First-principles data

Calculations on Cd substituting for Sb in Ti4Sb3 (I-43d) (1 in 12) with PBEsol yield a lattice parameter along the a axis of 8.099 Å, an average nearest-neighbor distance at the 8-coordinate dopant site of 2.863 Å and a volumetric strain based on volume per atom of -0.246 %.

With LDA, we obtain for a B-on-Ge substitution (B_Ge) (next to 4 Ge) in ordered Sn0.25Ge0.75 (Pmn2_1, No. 31) (B doping level: 16.7%) a lattice parameter along the a axis of 3.770 Å, a cell length b of 7.988 Å, a length of lattice vector c of 5.783 Å, an average nearest-neighbor distance at the 4-coordinate dopant site of 2.110 Å and a volumetric strain based on volume per atom of -12.50 %.

Calculations on Sc2PBr2Cl (Pmmm, No. 47) with PBE yield a mean nearest-neighbour (NN) distance of chlorine for a coordination number of 2 of 2.586 Å.

With PBEsol, we obtain for the (001) surface of Zr2Ti3N5 (C2/m) (9.8 Å film) a density of electronic states g(E) within roughly 0.2 eV on either side of the Fermi level of 0.426 states/eV per atom.

Calculations on AlBNP (P-6m2, No. 187) with LDA yield a calculated band-gap energy of 0.15 eV.

With r2SCAN, we obtain for HfZrMo2W2 (Imm2) (remark: doubtful: it includes the strain energy of another functional's geometry) a mixing enthalpy with respect to F-43m HfZrW4 and F-43m HfZrMo4 of 5.535 meV per atom.

With r2SCAN, we obtain for D022 vanadium trialuminide an average band velocity magnitude at EF of 2.245 10⁵ m/s.

With PBE, we obtain for Ti5C2N3 (Immm, No. 71) a volume per atom of 9.8 Å³ per atom.

Calculations on a sheet of HfSSe (C2/m) (1 layer) with r2SCAN+rVV10 (remark: doubtful: the k-points may have missed a band edge, or a crossing of bands) yield an electron effective mass of 0.41 m_0.

Calculations on wurtzite cadmium(II) selenide (10-10) (3.8 Å thick layer) with PBE yield a valence band maximum below the vacuum level of 5.64 eV. Measurements on CdSe (wurtzite, P63mc) find an ionisation energy of 6.62 eV (photothreshold).

Calculations on the (11-20) surface of WMo2 (P-3m1) (6.7 Å film) with PBE yield a work function Φ of 4.77 eV.

Calculations on chalcopyrite copper gallium selenide (110) (17.7 Å thick layer) with PBE yield a valence band maximum below the vacuum level of 5.00 eV.

Calculations on Ga substituting for Al in theta-Al2Cu (I4/mcm) (1 in 16) with PBE yield a lattice parameter along the a axis of 6.069 Å, a length of lattice vector c of 4.896 Å, an average nearest-neighbor distance at the 15-coordinate dopant site of 2.964 Å and a volumetric strain based on volume per atom of 0.282 %.

Calculations on the neutral Zr vacancy (V_Zr) in hafnium zirconium titanium nitride (Hf2ZrTiN4) (C2/m, No. 12) (32-atom host supercell) with r2SCAN yield a density of electronic states g(E) within roughly 0.4 eV on either side of the Fermi level of 0.279 states/eV per atom.

Calculations on lithium indate (001) (I4_1/amd, No. 141) (4.8 Å thick layer) with PBE+D3(BJ) yield a conduction band minimum below the vacuum level of 4.65 eV.

Calculations on a two-dimensional (2D) nanosheet of BiSb3Te6 with PBEsol yield a valence band maximum below the vacuum level of 5.07 eV.